Simulation summary

Task: estimate the LAK on r2SCAN geometries result for the metal atom (of those within 4 Å) whose 1s level changes most at interstitial H (charge +1) in amorphous InGaZnO4 (remark: such values missed their lab check; a learned potential made the glass; some sites aren't minima in HSE06; some sites include a lasting rearrangement of the glass).
Answer: mean abs(C_Q) of ⁶⁷Zn for 25 sites with Zn as that atom 23.5 MHz, lower end of the range of ⁶⁷Zn C_Q magnitudes across 25 sites occupied by zinc 8.9 MHz, largest absolute ⁶⁷Zn NQCC (C_Q) of 25 sites with Zn in that position 43.6 MHz, 1σ variation over 25 Zn sites in the unsigned ⁶⁷Zn NMR quadrupolar coupling C_Q 8.2 MHz, size of the quadrupole coupling C_Q of ⁶⁷Zn (mean over the 16 sites where it's bonded to 4 O) 26.6 MHz and size of the quadrupole coupling C_Q of ⁶⁷Zn (mean over the 8 sites where it's bonded to 5 O) 15.9 MHz